[LDA] Y2Sn3Sb in I4_1/amd, In(Sn) center (12-fold site), substituted fraction x = 1/12: density of states within about 0.4 eV of the Fermi level = 0.410 states/eV per atom
[r2SCAN] Mn3Fe8Si5 in Pm-3m, V(Si)⁰ center (site 3 of 3), 32-atom host supercell (remark: doubtful): density of states within about 0.4 eV of the Fermi level = 0.530 states/eV per atom, spin polarisation near the Fermi level = 78.58 %, net spin moment of the cell = 14.03 μB, largest spin moment on one atom = 3.031 μB